First-principles data

LAK on r2SCAN geometries predicts that an O atom (bonded to 1 Ga and 2 Zn; to 1 Ga and 3 Zn without the defect; 3.20 Å from the defect) at an O vacancy (charge +2; the missing O was bonded to 2 Ga and 1 Zn; nearest metals Ga at 2.2 Å, Zn at 2.3 Å, Ga at 2.6 Å, Zn at 3.0 Å and Ga at 3.3 Å) in low-density amorphous InGaZnO$_4$ (5.24 g/cm³) (remark: such values missed their lab check; a learned potential made the glass; the structure isn't a minimum in HSE06; includes a lasting rearrangement of the glass) has a ¹⁷O quadrupolar coupling constant C_Q of 3.79 MHz. HSE06 on r2SCAN geometries predicts that an O atom (bonded to 3 In and 1 Zn; 3.37 Å from the defect) at an O vacancy (charge 0; the missing O was bonded to 1 In, 1 Ga and 2 Zn; nearest metals In at 1.5 Å, Ga at 1.8 Å, Zn at 1.8 Å, Zn at 2.8 Å and Ga at 3.7 Å) in a-InGaZnO (In:Ga:Zn = 2:1:1) (remark: such values missed their lab check; a learned potential made the glass) has a ¹⁷O quadrupolar coupling constant C_Q of 1.97 MHz. HSE06 on r2SCAN geometries gives an O atom (bonded to 3 Ga; 3.58 Å from the defect) at interstitial H (charge -1; as H on metal; nearest metals Ga at 1.6 Å, Ga at 2.6 Å, Ga at 3.1 Å, Ga at 3.2 Å and Ga at 3.3 Å) in a-InGaO (In:Ga = 1:5) (remark: such values missed their lab check; a learned potential made the glass; usually not the lowest form at this charge) a ¹⁷O quadrupolar coupling constant C_Q of 5.95 MHz. HSE06 on r2SCAN geometries predicts that an O atom (bonded to 1 Ga and 3 Zn; 3.31 Å from the defect) at interstitial H (charge +1; as a hydroxyl; nearest metals Zn at 2.4 Å, Ga at 2.4 Å, In at 2.4 Å, Ga at 2.8 Å and In at 2.8 Å) in amorphous In-Ga-Zn oxide (In:Ga:Zn = 1:2:1) (remark: such values missed their lab check; a learned potential made the glass) has a ¹⁷O quadrupolar coupling constant C_Q of -2.21 MHz.